Computed values

With r²SCAN, we obtain for NiRuMo₂ (P4/mmm, No. 123) a density of 10.65 g/cc, a mean nearest-neighbour distance of 2.680 Å, a unit-cell parameter a of 3.790 Å, a lattice constant c of 3.818 Å and an average Mo-site bond length (12 nearest neighbors) of 2.686 Å.